r2SCAN meta-GGA run on monoclinic Ti5O8 (space group C2/m, no. 12) finished: highest magnetic moment on any atom = 0.34 μ_B, net magnetization = 0.00 T, absolute DOS spin polarization at EF = 0.00 %, energy gain of the FM state over the most stable alternative spin configuration = -7 meV per magnetic atom